formula; symmetry; system; method; remark; result
P on N's site beside a vacancy of N in free-standing monolayer h-BN; -; -; r2SCAN+rVV10; such values missed their lab check; "(+/0) thermodynamic transition level above the valence band edge 1.17 eV; (+1/0) charge transition level relative to the vacuum level -4.88 eV; (0/−) thermodynamic transition level above the valence band edge 3.48 eV; (0/-1) charge transition level relative to the vacuum level -2.56 eV"
alpha-aluminium oxide; R-3c; C_O-Si_Al, charge +2, spin 1/2, about C1 symmetry, nucleus: C with 1 O at 1.53 Å, 1 Si at 1.87 Å and 2 Al at 2.07 to 2.09 Å, part of the defect and with the most spin; DD-PBE0 on HSE06 geometries; -; "¹³C isotropic hyperfine parameter a_iso 76.8 MHz; dipolar part of the ¹³C hyperfine interaction, (A∥ − A_iso)/2 72.0 MHz; local spin population from Voronoi analysis 0.700 electrons"
bare WC(0001), ending in W; -; ordered monolayer of the amine C12H27N (R-NH2 → RNH2*, R = dodecyl), 4.55 molecules per nm², 1 per cell; rev-vdW-DF2; not checked against measurements; "monolayer formation energy per molecule from the uncoated substrate and the vapor (negative values favorable) -2.07 eV; ΔE_rxn per unit area (vs uncoated surface + gas, negative if exothermic) -9.4 eV/nm²; work function of the bare surface 5.15 eV"
amorphous Ta3N5; -; reaction Ta-N + H2 → Ta-H + H-N of one molecule with one Ta-N bond, at one 2.15 Å bond picked as typical, with the attacked Ta bonded to 6 N, and the leaving N to 4 Ta at angles of 77°, 103° and 163° to the bond; r2SCAN on r2SCAN+rVV10 geometries; "barely checked against measurements; a learned potential made the glass; other bonds change too; probably about 0.2 eV too low, to judge by coupled cluster on molecules; the search is unsure in glasses with a metal; the attacked bond doesn't fully break"; activation energy E_a from the lowest-energy pre-reaction state at the bond 0.15 eV
m-zirconium oxide; -; Cl_O-Nb_Zr, charge -1, spin 1/2, on the O site with 3 Zr at a mean 2.09 Å, about C1 symmetry, nucleus: O with 3 Zr at 2.12 to 2.18 Å and 1 Nb at 2.20 Å, 2.2 Å from the atom with the most spin; r2SCAN on HSE06 geometries; -; "¹⁷O quadrupole coupling constant -0.64 MHz; local spin population from Voronoi analysis 0.044 electrons"
hydrogen-terminated silicon (100)-(2×1) with one hydrogen atom at each end of every dimer; -; "band of the C-C stretch of CH3 bonded to C (mixed with the rock of CH3 bonded to C; bend of CH bonded to two C and Ru; the lower in wavenumber of 2 such; one mode per cell) at the reacting site after the step Si-H* + Ru(EtCp)(dmpd) → Si-Ru(EtCp)* + Hdmpd (dmpd = 2,4-dimethylpentadienyl), computational cell 1.2 nm² in area"; DFT (PBEsol); "not checked against measurements; the product may have lower forms; rough, from few k-points"; sum of the two in-plane components of the infrared intensity per cell 2.3 km/mol
α-cristobalite SiO2(101) with a single-silanol density of 4.9 nm⁻²; -; "band of the Si-O stretch of O bonded to Si and Zr (mixed with the Zr-O stretch of O bonded to Si and Zr; one mode per cell) at the reacting site after the step Zr-O-H* + HfCl4 → Zr-O-HfCl3* + HCl (earlier: ZrCl4 binds at O-H and loses Cl as HCl, then H2O replaces the grafted group's Cl with OH, releasing HCl (three times)), computational cell 1.6 nm² in area"; DFT (PBEsol); the product may have lower forms; ⟨d⟩ of the stretching bonds 1.628 Å
the reaction SiH4* → SiH3* + H* on Si-terminated NbSi2(10-12) precovered with 7.8 CH3 per nm²; -; 1.53 nm² cell; r2SCAN+rVV10//rev-vdW-DF2; "not checked against measurements; the surface itself rearranges; the layer rearranges into a higher form than its reference, and a lower one may exist; may include a further rebuilding of the surface"; Δ_rE for separately adsorbed species -0.69 eV
MoO2Cl2 on GaN(10-10) capped by one F per surface Ga and one H per surface N; -; coverage 1.01 per nm², reacted: MoO2FCl2 (with F from the surface, on F and Ga); r2SCAN+rVV10; "not checked against measurements; other products may be lower"; reactive chemisorption energy, gas-phase reference (negative = exothermic) -1.23 eV
cleavage of SiH3Cl* into SiH3* and Cl* on the (100) face of Co/Si-terminated CoSi predosed with 1.3 iPr-amd per square nanometre; -; 1.56 nm² cell, iPr-amd: N,N'-diisopropylacetamidinate; optB88-vdW//rev-vdW-DF2; "the same calculation in rev-vdW-DF2 missed its lab check on clean surfaces' barriers; the barrier may be too high, as the path starts above the reactants' lowest state; the clean surface's value is doubtful; the clean surface's cell may differ in width"; TS energy shift, covered minus clean surface, gas-referenced 0.11 eV
4H-SiC; P63mc; C on Si's site next to vanadium (V, which isn't a vacancy) on Si's site, 4H polytype, charge -1, C1 symmetry, local vibrational mode: the 3rd highest of 5 found about its light atoms, mostly of atoms other than the defect's C, in a phonon gap; DFT (r2SCAN); "its lab check passed, but had no case like this; the defect has a further local mode, which wasn't calculated"; "ω_harm 689 1/cm; ω_harm (96-site cell, 1 k-point) 688 1/cm; ω_harm (¹²C → ¹³C at the defect's C) 687 1/cm"
CoCl2(10-14) with one added CoCl2 unit; -; reaction Co* + Cl* + H2(g) → CoH* + HCl(g) at the added Co atom (originally bonded to 4 Cl), periodic surface cell, 1.49 nm² in area; RPBE//r2SCAN+rVV10; "not checked against measurements; its electronic state is in doubt"; ligand uptake energy (negative = exothermic) 0.85 eV
YAG (yttrium aluminum garnet); Ia-3d; Ba_Y defect, under the most favourable growth conditions for the dopant, Δμ_Ba = -5.18 eV and Δμ_Y = -8.05 eV relative to the elemental phases; r2SCAN with HSE06 band edges; not checked against measurements; "formation energy E_f of the defect with charge -1 for a Fermi level at the top of the valence band 5.00 eV; defect formation enthalpy with the Fermi energy at midgap 1.88 eV"
initially bare TiN(100), then modified (N replaced by O: 5.6 per nm²); -; recoil ejection of TiO from the surface, kick along the outward normal to the group TiO as a whole with ligands that it shared with its neighbours, which has 3 Ti-N, 1 Ti-O and 4 O-Ti bonds to the surface and whose Ti lies 0.27 Å below the highest atom, 0.71 nm² cell at 0 K, one trajectory after a recoil of 11.17 eV; r2SCAN molecular dynamics; -; "magnetic moment summed over the atomic spheres of the TiO at 101.69 fs 1.38 μ_B; magnetic moment summed over the atomic spheres of the TiO at 132.32 fs 1.14 μ_B; magnetic moment summed over the atomic spheres of the TiO at 166.22 fs 1.29 μ_B"
Si0.5Ge0.5(100)-(2×1), with one H on each dimer atom, then modified (added HF: 3.3 per nm²); -; recoil ejection of H from the surface, kick along the outward normal to the H atom, which has 1 H-Ge bond to the surface and lies 1.79 Å below the highest atom, 1.22 nm² cell at 0 K; r2SCAN molecular dynamics; "not checked against measurements; from the kinematics of one elastic head-on hit from behind, so not a sputtering threshold"; "minimum He ion energy needed to transfer the threshold recoil energy 5.08 eV; minimum Ne ion energy needed to transfer the threshold recoil energy 18.0 eV; minimum Ar ion energy needed to transfer the threshold recoil energy 34.0 eV; minimum Kr ion energy needed to transfer the threshold recoil energy 69.6 eV; minimum Xe ion energy needed to transfer the threshold recoil energy 108 eV; electron energy E_e required to produce the threshold recoil in a head-on elastic collision 1.50 keV"
diffusion of the pair of substitutional Cl and a vacancy on Si sites in bulk C11b WSi2; -; -; DFT (r2SCAN); not checked against measurements; E_mig 1.56 eV
wurtzite beryllia; -; migration of the Cl_O–v_O pair, path: the lowest for long-range travel within one plane, charge +3; DFT (PBEsol); "the pair may not be bound; not checked against measurements"; E_mig 2.40 eV
Rh_i in amorphous Ge2As3Se5; -; charge state q = 0, arithmetic mean over cells; DFT (r2SCAN); a learned potential made the glass; "Q_Bader(Rh) at the saddle point of the migration path -0.02 e; total spin moment at the transition state (TS) of the hop 1 μ_B; nearest-neighbor distance of Rh at the transition state of migration 2.28 Å; host strain energy at the saddle point of the hop 0.38 eV"
Si2N2O/Si(001) interface with a nearby nitrogen vacancy; -; 0.2 Å into the Si from interface 1, at a site bonded to 3 Si, Fermi level at the VBM of Si, against N2 molecules; DFT (r2SCAN); "one site in one model; the defect moves or rebonds away from this site; not checked against measurements"; E_f (q = +1) 3.59 eV
SiH3(NMe2) adsorbed on AlN(0001), with OH on three in four of the top Al atoms and H2O on the rest; -; coverage 1.00 per nm², reacted: SiC2H10N (with H from the surface, unbound); rev-vdW-DF2//r2SCAN+rVV10; "not checked against measurements; the slab has an unscreened polarization field; the surface is metastable, as it has a lower form; other products may be lower"; reactive chemisorption energy, gas-phase reference (negative = exothermic) -0.55 eV
aqueous species Bi(C2H6NO)(C2H8NO)(H2O)4³⁺; -; "distorted pentagonal bipyramidal, singlet, ligand bound by 1 alcohol O, 1 alcohol OH and 1 amine N, protonated at amine N and coordinated alcohol O; ligand, in any protonation state: ethanolamine"; ωB97M-V/SMD//B3LYP-D4 with no outer waters; -; "Bi IAO atomic charge 1.73 e; partial charge of the coordinated C2H6NO group in the intrinsic atomic orbital basis -0.19 e; partial charge of the coordinated C2H8NO group in the intrinsic atomic orbital basis 0.98 e; mean IAO fragment charge per aquo ligand 0.12 e; IAO charge on the most positive H 0.434 e"
the aqueous cleavage of the Si-N bond of Si(NH2)3-NH2 (a cluster model of silicon nitride) by water; -; 1 further explicit water, in pure water, associative path; PBE0-D3(BJ)/SMD//B3LYP-D4; "this method missed its lab check; in ωB97M-V/SMD it lies below a neighboring minimum, so is no barrier from that side"; G(TS2) − G(separated reactants) for the Si–N bond-breaking step at 25 °C 0.7 kJ/mol
gallium zinc oxide (amorphous, 1 Ga per 5 Zn); -; O atom (bonded to 1 Ga and 3 Zn at 1.85 to 2.04 Å), quenched structure 5, no defects; DFT (r2SCAN); "such values missed their lab check; a learned potential made the glass"; "¹⁷O quadrupole coupling C_Q (eQV_zz/h) -2.37 MHz; quadrupolar asymmetry parameter η_Q 0.66"
CH3C(CH3)NCH on Al-terminated NiAl(100); -; -; RPBE//rev-vdW-DF2; the same calculation in rev-vdW-DF2 missed its lab check; formation energy relative to CH4(g), NH3(g) and H2(g) 4.07 eV